{"compound": "Cu2 Mn1 Ni1 O4", "space_group": "C2/c", "method": "DFT (r2SCAN)", "mean atomic volume [Å³ per atom]": 10.6}
{"compound": "H2 Mg1 N7 Ni2 O1 Sc7", "space_group": "Pmmm", "method": "DFT (r2SCAN)", "formation energy [eV per atom]": -1.76}
{"compound": "Ag7 Ge2 Ru6 Si3", "space_group": "P4/mmm", "method": "DFT (r2SCAN)", "bulk elastic modulus [GPa]": 161}
{"compound": "Ni1 Zn2", "space_group": "Cmcm", "method": "r2SCAN, at 300 K with vibrations", "vibrationally corrected r²SCAN volume at 300 K [Å³ per atom]": 12.44}
{"compound": "Ca2 La2 Li12 Te3", "space_group": "R-3m", "method": "r2SCAN, from the optical spectrum", "plasma frequency of the conduction electrons [eV]": 2.43}
{"compound": "As2 P4 Si4 W1", "space_group": "P2₁/m", "method": "hybrid DFT (HSE06)", "calculated bandgap [eV]": 0.00}
{"compound": "Ag3 Br1 Ru4 Te9", "space_group": "P2₁", "system": "gap: HSE06, wavelength: 365, period: 100, width: 30, height: 150", "method": "r2SCAN+rVV10, with independent particles", "real part of the film's complex refractive index at 365 nm": 3.51, "imaginary part of the film's refractive index at 365 nm": 2.61}
{"compound": "perovskite CaSnO₃", "method": "hybrid DFT (HSE06)", "net magnetic moment μ [μB per atom]": 0.00}
{"compound": "Ge2 O9 Ta2", "space_group": "R-3c", "system": "temperature: 300, grain: 20", "method": "Boltzmann equation in the hybrid HSE06", "mean phonon thermal conductivity at 300 K from Boltzmann transport with the HSE06 hybrid functional [W m⁻¹ K⁻¹]": 8.53, "lowest directional lattice thermal conductivity at 300 K from the Boltzmann transport equation with HSE06 [W m⁻¹ K⁻¹]": 7.96, "ratio of largest to smallest principal lattice thermal conductivity at 300 K from the phonon Boltzmann equation at the HSE06 level": 1.21, "mean frequency-normalised phonon linewidth at 300 K from HSE06 Boltzmann transport [%]": 1.60, "κ_C/(κ_P + κ_C) at 300 K (phonon BTE, HSE06) [%]": 5.00, "directionally averaged HSE06 κ_L at 300 K with 20 nm grains [W m⁻¹ K⁻¹]": 2.7}
{"compound": "chalcopyrite CuInTe₂", "system": "(110)-oriented surface", "method": "r2SCAN+rVV10", "surface energy per unit area [J/m2]": 0.47}
{"compound": "Hf1 N5 Nb1 Ti3", "space_group": "Cm", "method": "DFT (r2SCAN)", "density ρ [g/cm3]": 7.87, "atomisation energy per atom [eV per atom]": 6.85, "electronic density of states at the Fermi level N(E_F) [per eV per atom]": 0.303}
{"compound": "Co3 Cu13 Mg6 O26 Rh1 Sb3", "space_group": "C2", "method": "r2SCAN+U", "mean atomic volume [Å³ per atom]": 11.3}
{"compound": "Mg3TiO3N", "space_group": "P4/mmm", "method": "DFT (r2SCAN)", "G-modulus [GPa]": 152, "Young modulus [GPa]": 360}
{"compound": "Bi3 In4", "space_group": "Cmcm", "method": "r2SCAN, intrinsic part, bands filled at 300 K", "collinear spin Hall conductivity from r2SCAN with spins parallel to the spin current [ħ/e S/cm]": 337, "intrinsic spin Hall conductivity calculated with r²SCAN [ħ/e S/cm]": 357}
{"compound": "Si6 V1 W2", "space_group": "I4/mmm", "method": "DFT (r2SCAN)", "density ρ [g/cm3]": 8.25, "formation energy with respect to competing phases [meV per atom]": 17, "atomisation energy per atom [eV per atom]": 5.75, "electronic density of states at the Fermi level N(E_F) [per eV per atom]": 0.23}
{"compound": "Pb6 Te8 Zr1", "space_group": "Fm-3m", "method": "r2SCAN+rVV10", "net magnetic moment μ [μB per atom]": 0.00}
{"compound": "O5 Sc4", "space_group": "I4/m", "method": "r2SCAN, harmonic", "min. optical phonon freq. at Γ (DFT-r2SCAN, neg. if imag.) [cm^-1]": 188, "frequency of the top phonon branch at Γ at the r2SCAN level, ignoring LO-TO splitting [cm^-1]": 476, "r2SCAN minimum phonon frequency ω_min over cell-doubling modes (< 0 if imaginary) [cm^-1]": 131, "frequency of the leading phonon instability in r²SCAN (negative, 0 if no mode is unstable) [cm^-1]": 0, "highest phonon frequency calculated with r2SCAN [cm^-1]": 494, "r2SCAN phonon frequency averaged over all modes [cm^-1]": 343}
{"compound": "Ag2NiTeO5", "space_group": "P-1", "system": "temperature: 300", "method": "Boltzmann equation in PET-OMat, on a structure that the potential relaxed and DFT didn't", "wave-like tunneling fraction of κ_L at 300 K from the Boltzmann transport equation with a machine learning potential [%]": 36.23, "fractional four-phonon scattering rate Γ_4/Γ_tot of heat-carrying phonons at 300 K from the Boltzmann transport equation (BTE) using an ML interatomic potential [%]": 13.9, "phonon mean free path at which the normalized cumulative κ_L reaches 0.5 (BTE with an MLFF, T = 300 K) [nm]": 1.7, "κ_ph(300 K) along a from Boltzmann transport with a machine-learned force field [W m⁻¹ K⁻¹]": 0.79, "MLIP-based phonon thermal conductivity in the b direction at 300 K from Boltzmann transport theory [W m⁻¹ K⁻¹]": 0.83, "lattice thermal conductivity along the c axis at 300 K (BTE, MLIP) [W m⁻¹ K⁻¹]": 0.66}
{"compound": "Ga1 N3", "space_group": "C2/c", "method": "DFT (r2SCAN)", "calculated Kane energy E_P of the lowest direct interband transition [eV]": 2.91}
{"compound": "MgFe2O4", "space_group": "Fd-3m", "system": "(310) surface", "method": "r2SCAN+U", "E_vac − E_VBM [eV]": 5.70}
{"compound": "Br1 F3 H1 Si1 Y1", "space_group": "P2/m", "method": "DFT (r2SCAN)", "mean atomic volume [Å³ per atom]": 20.2}
{"compound": "Re1 S6 V1 W1", "space_group": "P6₃/m", "method": "hybrid DFT (HSE06)", "calculated lowest direct bandgap [eV]": 1.32, "calculated band gap with SOC [eV]": 1.28}
{"compound": "Cs2Pt", "space_group": "P63/mmc", "method": "HSE06+D3", "calculated bandgap [eV]": 1.86}
{"compound": "Al4 Mn1 Ni1", "space_group": "I4₁/amd", "method": "DFT (r2SCAN)", "density ρ [g/cm3]": 4.68, "formation energy with respect to competing phases [meV per atom]": 106, "atomisation energy per atom [eV per atom]": 4.01, "electronic density of states at the Fermi level N(E_F) [per eV per atom]": 0.33}
{"compound": "Cd2ZnAlSi2As5Se", "space_group": "P1", "system": "(010) surface", "method": "DFT (r2SCAN)", "surface energy per unit area [J/m2]": 0.59}
{"compound": "Sr2FeMoO6", "space_group": "I4/m", "method": "DFT (r2SCAN)", "difference in reflectivity between polarization directions at a wavelength of 555 nm [points]": 1}
{"compound": "Bi1 Cl1 Hf1 O4 Pb1", "space_group": "P2₁/c", "method": "r2SCAN+rVV10, averaged at 300 K", "avg. m_h* [m_e]": 5.34}
{"compound": "Ti3NbN4", "space_group": "P3m1", "method": "DFT (r2SCAN)", "calculated bandgap [eV]": 0.00}
{"compound": "Cd1 Mg1 Se4", "space_group": "P2₁/c", "method": "r2SCAN+rVV10", "bulk elastic modulus [GPa]": 58}
{"compound": "GaSe", "space_group": "P-6m2", "method": "r2SCAN+rVV10", "net magnetic moment μ [μB per atom]": 0.00}
{"compound": "Ag1 Ca1 La1 Se3", "space_group": "Pnma", "method": "DFT (r2SCAN)", "calculated lowest direct bandgap [eV]": 1.61}
{"compound": "AgBe3AlO5", "space_group": "R-3m", "method": "DFT (r2SCAN)", "formation energy [eV per atom]": -2.64}